With PBEsol, we obtain for antiperovskite Ba3SnO (Pm-3m) a Voigt–Reuss–Hill shear modulus of 27.64 GPa, a polycrystalline Young's modulus (Hill) of 67.89 GPa, an elastic modulus C$_{11}$ of 77.31 GPa, an elastic modulus C$_{12}$ of 23.80 GPa, an elastic modulus C$_{44}$ of 28.24 GPa and a VRH Poisson's ratio of 0.228.

With MACE-MPA-0 (machine-learned potential), we obtain for ZnInGaTe4 (I-4) a Voigt–Reuss–Hill shear modulus of 16.20 GPa, a polycrystalline Young's modulus (Hill) of 41.33 GPa, an elastic modulus C$_{11}$ of 42.26 GPa, an elastic modulus C$_{12}$ of 24.70 GPa, an elastic modulus C$_{13}$ of 24.00 GPa and an elastic modulus C$_{33}$ of 46.35 GPa.

Calculations on RuZn6 (Fm-3m) with PET-MAD-S 1.6 (machine-learned potential) yield a Voigt–Reuss–Hill shear modulus of 68.70 GPa, a polycrystalline Young's modulus (Hill) of 170.2 GPa, an elastic modulus C$_{11}$ of 172.1 GPa, an elastic modulus C$_{12}$ of 76.77 GPa, an elastic modulus C$_{44}$ of 87.78 GPa and a VRH Poisson's ratio of 0.239.

With PET-OMAD-S (machine-learned potential), we obtain for ZrRhSb (F-43m) a Voigt–Reuss–Hill shear modulus of 57.82 GPa, a polycrystalline Young's modulus (Hill) of 151.3 GPa, an elastic modulus C$_{11}$ of 205.8 GPa, an elastic modulus C$_{12}$ of 94.76 GPa, an elastic modulus C$_{44}$ of 59.40 GPa and a VRH Poisson's ratio of 0.309.

With MACE-MPA-0 (machine-learned potential), we obtain for Li3 Se2 Te2 V1 (Cmm2) a Voigt–Reuss–Hill shear modulus of 6.12 GPa, a polycrystalline Young's modulus (Hill) of 15.59 GPa, a VRH Poisson's ratio of 0.273, a longitudinal acoustic velocity (polycrystalline average) of 2.547 km s⁻¹, a polycrystalline shear wave velocity of 1.422 km s⁻¹ and a Debye temperature Θ$_D$ from the average sound velocity of 146.6 K.

Calculations on I1 Sb1 Zn1 (Cmcm) with PET-OMat-S+D3(BJ) (machine-learned potential) yield a Voigt–Reuss–Hill shear modulus of 12.04 GPa, a polycrystalline Young's modulus (Hill) of 30.53 GPa and a VRH Poisson's ratio of 0.268.

Calculations on defect chalcopyrite ZnIn$_2$Te$_4$ with PET-OMAD-S (machine-learned potential) yield a Voigt–Reuss–Hill shear modulus of 16.17 GPa, a polycrystalline Young's modulus (Hill) of 41.13 GPa, an elastic modulus C$_{11}$ of 45.13 GPa, an elastic modulus C$_{12}$ of 25.58 GPa, an elastic modulus C$_{13}$ of 22.91 GPa and an elastic modulus C$_{33}$ of 39.02 GPa.

With SevenNet-l3i5 (machine-learned potential), we obtain for Ir1 Mo1 Ni1 Zn1 (I-4m2) a Voigt–Reuss–Hill shear modulus of 56.58 GPa, a polycrystalline Young's modulus (Hill) of 155.3 GPa, an elastic modulus C$_{11}$ of 219.4 GPa, an elastic modulus C$_{12}$ of 177.1 GPa, an elastic modulus C$_{13}$ of 193.1 GPa and an elastic modulus C$_{33}$ of 295.1 GPa.